{"compound": "hexagonal 2H-WSe2 (P63/mmc) with W sites 4.17% occupied by Mn (6.7×10²⁰ dopants/cm³)", "system": "layered bulk, q = 0 dopants in a periodic supercell, cell fixed at the host r2SCAN+rVV10 lattice, dopant site mm2, spin-orbit coupling not included", "method": "TASK on r2SCAN+rVV10 geometries", "remark": "not checked against measurements; another form is close in energy, and other methods may prefer it; the valence band edge is ill-defined", "computed mean energy of the majority-spin Mn d level in the gap (above the valence band edge) [eV]": 0.70, "computed bottom of the majority-spin Mn d level in the gap (above the valence band edge) [eV]": 0.64, "computed top of the majority-spin Mn d level in the gap (above the valence band edge) [eV]": 0.77, "filling of the majority-spin Mn d level in the gap [%]": 0.0, "share on Mn of the majority-spin Mn d level in the gap [%]": 36}